Simulation summary

When NH3* → NH2* + H* on acac-precovered Rh(211) (1.7 acac/nm²) (1.78 nm² cell, acac: acetylacetonate) is calculated with rev-vdW-DF2 (remark: this method missed its lab check on clean surfaces' barriers; any barrier to entering the layer is left out), the transition-state energy relative to the gas-phase reactant is -0.25 eV.
When S on Ge's site next to interstitial O in diamond-cubic Ge [Fd-3m] (at the measured lattice, charge +1, spin 1/2, about C1 symmetry, nucleus: Ge with 4 Ge at 2.44 to 2.45 Å, 6.08 Å from the atom with the most spin) is calculated with HSE06 hybrid DFT, the local spin population from Voronoi analysis is 0.023 electrons, the s contribution to the site's PAW-sphere spin magnetisation is 0.005 electrons and the p contribution to the site's PAW-sphere spin magnetisation is 0.009 electrons.
When an ordered monolayer of the thiol C2H6S (R-SH → RS* + ½ H2, R = ethyl) on bare Ir(111) surface (3.93 molecules per nm², 1 per cell) is calculated with rev-vdW-DF2, the average number of molecule–surface bonds is 3 per molecule and the average S(molecule)–Ir(surface) bond distance is 2.56 Å.
We ran binary-encounter-Bethe (BEB) theory on G0W0 levels//ωB97X-D3(BJ) on gaseous Te(OH)(OMe) (name: hydroxo(methoxo)tellurium) (remark: not checked against measurements) and found that its electron collisional ionisation rate coefficient in a Maxwellian plasma with kT_e = 2 eV is 5.9e-16 m³/s, its electron collisional ionisation rate coefficient in a Maxwellian plasma with kT_e = 3 eV is 3.7e-15 m³/s, its electron collisional ionisation rate coefficient in a Maxwellian plasma with kT_e = 5 eV is 2e-14 m³/s and its electron collisional ionisation rate coefficient in a Maxwellian plasma with kT_e = 10 eV is 9e-14 m³/s.
We ran r2SCAN ΔSCF on r2SCAN+rVV10 geometries on a Si atom (in C4H12NSi; bonded to 2 H and N, and to O of the surface) of the adsorbed product of the step O-H* + SiH2(NEt2)2 → O-SiH2(NEt2)* + HNEt2 on hydroxylated (001) surface of anatase TiO2 with 4.7 terminal OH groups per nm² (coverage 0.78 per nm²) (remark: not checked against measurements; the real surface's full reconstruction is left out; the product may have lower forms) and found that its ΔEB(Si 2p3/2) referenced to Si bonded to 2 H and 2 N in gas-phase SiH2(NEt2)2 is 0.19 eV, its initial-state part of the Si 2p3/2 shift (relative to Si bonded to 2 H and 2 N in gaseous SiH2(NEt2)2) is 1.09 eV and its final-state (screening) part of the Si 2p3/2 shift (relative to Si bonded to 2 H and 2 N in gaseous SiH2(NEt2)2) is -0.90 eV.
When CF2 on hydroxylated m-ZrO2 (-111) with 2.3 on-top OH, 2.3 bridging OH and 2.3 co-adsorbed H2O molecules per nm² (coverage 0.75 per nm², reacted: CHF2 (with H from the surface, on O and Zr)) is calculated with RPBE-D3//r2SCAN+rVV10 (remark: not checked against measurements; other products may be lower), the E_ads for reactive adsorption from the gas phase (negative if exothermic) is -2.88 eV.
We ran DFT (PBEsol) on the band of the Si-Si stretch of SiH bonded to two Cl and Si (mixed with the motion of the slab's own bonds; symmetric Si-Cl stretch of Cl bonded to Si; one mode per cell) at the reacting site after the step SiHCl3(g) → SiHCl2* + Cl* (at the two atoms of one dimer (bare Si and bare Si)) on otherwise Cl-covered Si(001)-2×1 (2.4 nm² cell) (remark: the product may have lower forms) and found that its average length of the stretching bonds is 2.370 Å.
When Mg on Zn's site next to Si on Zn's site in wurtzite ZnO [P63mc] (charge +2, Cs symmetry, local vibrational mode: the 7th highest of 9 found about its light atoms, in a phonon gap) is calculated with r2SCAN meta-GGA (remark: its lab check passed, but had no case like this; further local modes may be missing), the ν_harm is 322 cm^-1 and the harmonic wavenumber ν̃ of the ²⁶Mg-labelled defect (²⁶Mg replacing ²⁴Mg) is 319 cm^-1.
We ran optB86b-vdW on R-type (parallel) bilayer GaS with the stacking sequence AbbA BccB (under a vertical pressure of 1 GPa, sites lettered from the bottom, anions in capitals) (remark: not checked against measurements) and found that its absolute VBM position (referenced to the vacuum above) is -6.049 eV and its EC − E_vac,top is -4.037 eV.
When SiH3Cl* dissociation to SiH3* + Cl* over F-precovered (15.4 nm⁻²), Si-terminated C54-TiSi2(111) (1.36 nm² cell) is calculated with rev-vdW-DF2 (remark: this method missed its lab check on clean surfaces' barriers; the layer has a lower arrangement that the search missed; the barrier may be too high, as the path starts above the reactants' lowest state; the surface itself rearranges; counts from the reactant's rearranged layer; the top may be too high, as its layer is in a higher form than the reactant's; may include a further rebuilding of the surface), the transition-state energy relative to the gas-phase reactant is 1.63 eV.
We ran r2SCAN meta-GGA on silicon at the coherent Ir(111)//Ru(0001) interphase boundary (one solute atom per 0.77 nm², matched at 1:1 surface cells, rotated by 0°, Ru strained by 0.5% and 0.5%) (remark: this method missed its lab check; an idealized interface, with no sites tried inside the Ru; the conductor would break within itself first) and found that its Rice-Wang change in work of separation per solute atom, solute on the Ir fracture surface (negative if embrittling) is -0.95 eV and its change in ideal work of separation per area, solute remaining on the Ir surface is -0.20 J/m2.
We ran RPBE//rev-vdW-DF2 on the reaction MoO2Br2* → MoOBr2* + O* on Si-terminated tetragonal MoSi2(112) precovered with 7.3 H per nm² (1.24 nm² cell) (remark: the surface itself rearranges; the layer rearranges into a higher form than its reference, and a lower one may exist) and found that its forward activation barrier from the adsorbed reactant is 0.62 eV, its transition-state energy relative to the gas-phase reactant is -0.25 eV and its change in transition-state energy from the clean surface, with both energies relative to the gas is 0.79 eV.